Crystal, Symmetry, Case, Functional, Result, measured
monoclinic Cl6 Cu1 Mn1 Tl2, C2/m, parallel magnetic moments, r2SCAN, volume 23.5 Å³/atom, -
R-Nb2O5, -, ε_biax = +1.5% in the (100) plane, r2SCAN, electron effective mass 0.76 m_e, "Nb2O5 (α): electron mass 4 m_e (oxygen-deficient, n-type, Seebeck effect)"
PdBr2, Pa-3, -, LDA, density of states within about 0.4 eV of the Fermi level 0.603 states/eV per atom; shear modulus (Hill average) 18.24 GPa; Young's modulus (Hill average) 51.17 GPa; elastic constant C11 107.9 GPa; elastic constant C12 77.93 GPa; elastic constant C44 20.80 GPa, -
tetragonal Pd4 Sc3 Ti1, I4/mmm, ε_biax = -1% in the (001) plane, PET-MAD-S 1.6 (machine-learned potential), "energy relative to the unstrained cell 1.235 meV/atom; mean in-plane stress, positive in tension -1.122 GPa", -